compound  system  method  remark  result
β-Si₃N₄(0001) with 6.0 × 10¹⁴ NH₂/cm² and 6.0 × 10¹⁴ NH/cm²  etch step (*N)2GeF2 + HCl(g) → (*N)GeClF2 + *NH (HCl breaking the Ge-N back bond; once the site has reacted with 1 HF; Ge in place of the reacting Si atom; the site also has a dative bond to *NH2), 1.50 nm² supercell  rev-vdW-DF2//r²SCAN+rVV10  not checked against measurements; a lower adsorbed state, with the proton already passed, may exist; a proton is already shared or passed in the adsorbed state  reactant adsorption energy (negative if bound) -0.54 eV
Si(111) covered by 1 ML Cl (one per top Si atom)  etch step Cl2(g) → Cl (held as an anion, near the surface but with no covalent bond to it) + Cl (on its neighbour Si and the site's own Si), with the surface's Si-Si (the named bond) parted (the first reaction of Cl2 near the Si-Si back bond of (*Si)2SiCl2; once the site has reacted with 1 Cl2), surface unit cell of 1.15 nm²  HSE06-D3(BJ)//r²SCAN+rVV10  not checked against measurements; an adsorbed atom starts beneath the surface; includes the strain of a crowded layer  adsorption energy before reaction (negative if bound) -0.21 eV; reaction energy from the separated reactants to the product 0.11 eV
amorphous SiO₂ with 4.1 OH groups per square nanometer  reaction OH* + MeSO3H → O3SMe* + H2O (surface group's replacement), surface cell area 1.45 nm²  ωB97M-V//r²SCAN+rVV10 with a CCSD(T) cluster correction  not checked against measurements; one patch of a glass that a learned potential made  adsorption energy before reaction (negative if bound) -1.13 eV; reaction energy ΔE, separated reactants → separated products -0.43 eV; reaction energy excluding product desorption (separated reactants to adsorbed products) -0.93 eV; desorption energy of the gaseous product 0.50 eV
Si₀.₇₅Ge₀.₂₅ (001) 2x1, clean, fully strained to Si, in-plane strain −1.0%  reaction Si2H6(g) → Si2H5* + H* (dissociative adsorption) at the two atoms of one dimer (bare Si and bare Si), surface cell area 2.36 nm²  HSE06-D3(BJ)//r²SCAN+rVV10  not checked against measurements; one random arrangement of the alloy  adsorption energy before reaction (negative if bound) -0.81 eV; reaction energy relative to the separated reactants -2.63 eV
otherwise clean GaN(11-20)  reaction H2O(g) + H* → OH* + H2(g) (exchange with a surface group; the molecule's H atom bonds to the surface group's H atom, and the rest of the molecule stays on the surface) at a surface Ga atom, 1.14 nm² surface cell  HSE06-D3(BJ)//r²SCAN+rVV10  not checked against measurements  reactant adsorption energy (negative if bound) -1.68 eV; overall reaction energy ΔE (isolated reactants → isolated products) -0.43 eV; energy change on going from infinitely separated reactants to surface-bound products, before any desorb -0.61 eV; desorption energy of the gas-phase product 0.18 eV
Si(001)-(2×1):H surface, apart from the reacting sites  reaction SiH3CH3(g) → SiH3* + CH3* (dissociative adsorption; SiH3 goes to the Ge atom and CH3 to the Si atom) at neighbouring atoms of two dimers in one row (bare Si and bare Ge), surface cell area 2.36 nm²  HSE06-D3(BJ)//r²SCAN+rVV10  not checked against measurements  adsorption energy before reaction (negative if bound) -0.63 eV; reaction energy relative to the separated reactants -2.50 eV
α-AlF₃(011̄2), six-coordinated site  ligand transfer F* + HCl → Cl* + HF, which hands Cl to a top Al atom (originally bonded to 6 F), surface unit cell of 1.92 nm²  RPBE//r²SCAN+rVV10  not checked against measurements  adsorption energy before reaction (negative if bound) -0.37 eV; overall reaction energy, separated reactants to separated products 0.41 eV; E(adsorbed products) − E(separated reactants) -0.39 eV; product desorption energy 0.81 eV
otherwise H-covered (0001̄) surface of 4H-SiC  reaction SiCl3CH3(g) → SiCl2CH3* + Cl* (dissociative adsorption) at two neighbouring top atoms (bare C and bare C), surface cell area 0.98 nm²  rev-vdW-DF2//r²SCAN+rVV10  not checked against measurements  adsorption energy before reaction (negative if bound) -0.43 eV; reaction energy relative to the separated reactants -2.60 eV
OH-terminated α-Al₂O₃(0001) with a bridging-OH coverage of 15.3 per nm²  reaction O-H* + SiMe2(NMe2)2 → O-SiMe2(NMe2)* + HNMe2 (first ligand exchange), surface cell area 1.37 nm²  HSE06-D3(BJ)//r²SCAN+rVV10  not checked against measurements  adsorption energy before reaction (negative if bound) -0.91 eV; reaction energy ΔE, separated reactants → separated products -1.04 eV; reaction energy excluding product desorption (separated reactants to adsorbed products) -1.56 eV; desorption energy of the gaseous product 0.51 eV
InP(110) at zero adsorbate coverage  etch step NF3(g) → F (on 1 In) + NF2 (on 1 P) (NF3 breaking its N-F bond), surface unit cell of 1.47 nm²  RPBE//r²SCAN+rVV10  not checked against measurements  adsorption energy before reaction (negative if bound) 0.17 eV; reaction energy from the separated reactants to the product -1.51 eV
hydroxylated rutile SnO2(110), with 4.7 terminal OH and 4.7 bridging OH per nm²  reaction O-H* + HfCl4 → O-HfCl3* + HCl (first ligand exchange), 1.29 nm² cell  RPBE//r²SCAN+rVV10  not checked against measurements; a more strongly bound state lies off this path; sensitive to the slab's thickness  adsorption energy before reaction (negative if bound) -0.13 eV
a-InGaZnO₄ surface, OH coverage 6.9 nm⁻²  etch step *In + *OH + HCl(g) → *In-Cl + H2O(g) (HCl turning OH into H2O, with its Cl going to In), surface unit cell of 1.16 nm²  r²SCAN+rVV10  not checked against measurements; one patch of a glass that a learned potential made; the surface is metastable, as it has a lower form  adsorption energy before reaction (negative if bound) -0.48 eV; overall reaction energy, separated reactants to separated products -1.05 eV; E(adsorbed products) − E(separated reactants) -1.53 eV; product desorption energy 0.48 eV
Ge(111) with a monolayer of H (one on each outermost Ge atom)  etch step (*Ge)SiH2F + H(g) → *Ge• + SiH3F(g) (H• breaking the last Si-Ge back bond, from the Si side), 1.25 nm² supercell  RPBE//r²SCAN+rVV10  not checked against measurements  reactant adsorption energy (negative if bound) 0.08 eV; overall reaction energy (isolated reactants to isolated products) -1.58 eV; final-state energy relative to the separated reactants (products still adsorbed) -1.46 eV; desorption energy of the gas-phase product -0.12 eV
β-ZrF4(100)  ligand transfer F* + SiHCl(CH3)2 → Cl* + SiHF(CH3)2, which hands Cl to a top Zr atom (originally bonded to 6 F), 1.54 nm² cell  rev-vdW-DF2//r²SCAN+rVV10  not checked against measurements  adsorption energy before reaction (negative if bound) -0.73 eV; overall reaction energy, separated reactants to separated products -0.08 eV; E(adsorbed products) − E(separated reactants) -0.69 eV; product desorption energy 0.61 eV
bare rutile TiO2(110)  ligand transfer O* + Hacac → O-H* + acac*, which hands acac to a top Ti atom (originally bonded to 5 O), 1.15 nm² cell  HSE06-D3(BJ)//r²SCAN+rVV10  not checked against measurements; sensitive to the slab's thickness  adsorption energy before reaction (negative if bound) -1.69 eV; reaction energy from the separated reactants to the product -2.32 eV